DFT results

C₂₂H₁₀O₄ in P-1, no. 2 / r²SCAN+rVV10 / mean Bader atomic volume of carbon: 9.7 Å^3 / mean Bader atomic volume of hydrogen: 6.3 Å^3 / mean Bader atomic volume of oxygen: 17.5 Å^3
Ca2Pt2In3 in C2/m / r²SCAN / absorption cross section per unit volume of a small sphere in water from 400 to 700 nm: 23 μm²/μm³ / absorption cross section per unit volume of a small sphere in water from 700 to 1350 nm: 5.3 μm²/μm³
Zr₆NiIr₅ in Immm, no. 71 / r²SCAN / reflectance trough wavelength: 480 nm / reflectivity at the dip: 41 %
SrZr2Se4 in Cmcm / r²SCAN+rVV10 / ε″ (interband, 3 eV): 7.3 / ε″ (interband, 5 eV): 8.2
LaY₃Co in Pm-3m, no. 221 / r²SCAN / average Bader charge of La: 0.24 e / average Bader charge of Y: 0.98 e / average Bader charge of Co: -3.19 e
SrMgAgGa₂ in Imm2, no. 44 / r²SCAN / average imaginary part of the interband relative permittivity (800–2500 nm): 21
YNi₆Pt₆ in Immm, no. 71 / r²SCAN / ρλ along the worst axis: 22.5 ×10⁻¹⁶ Ω m² / degree of transport spin polarisation: 44 %
Sr₄InSn₃ in Pmm2, no. 25 / r²SCAN / K0: 35 GPa
Ba3Mg3In8 in Immm / r²SCAN / elastic constant C44: 31.6 GPa / elastic constant C55: 23.9 GPa / elastic constant C66: 40.1 GPa
Er₂CdGe₂ in P4/mbm, no. 127 / r²SCAN / absorption cross section per unit volume of a small sphere in water from 400 to 700 nm: 11 μm²/μm³ / absorption cross section per unit volume of a small sphere in water from 700 to 1350 nm: 5.0 μm²/μm³
rock salt rubidium iodide in Fm-3m, no. 225 / r²SCAN+rVV10 / average Bader charge of Rb: 0.82 e / average Bader charge of I: -0.82 e
BaRhZnIn₂ in P4/mmm, no. 123 / r²SCAN / Ba 5d partial density of states at the Fermi level per eV per Ba atom: 1.32 / Rh 4d partial density of states at the Fermi level per eV per Rh atom: 0.68 / Zn 3d partial density of states at the Fermi level per eV per Zn atom: 0.008 / In 5s partial density of states at the Fermi level per eV per In atom: 0.028 / In 5p partial density of states at the Fermi level per eV per In atom: 0.52